| formula | case | theory | Δμ_z per cell (TS − initial surface, z pointing out of the surface) [e Å] | Hirshfeld atomic charge q(O) of the reacting atom at the TS [e] | Hirshfeld atomic charge q(H) of the reacting atom at the TS [e] | change in outward dipole moment per cell from the initial surface to the adsorbed products [e Å] |
|---|---|---|---|---|---|---|
| Si(110):H (1 H per top Si) | etch step (*Si)(*SiH)2SiF + H2O(g) → (*SiH)2SiF(OH) + *SiH (H2O breaking the Si-Si back bond), A_cell = 1.25 nm² | r²SCAN+rVV10 | 0.23 | -0.12 | 0.11 | -0.07 |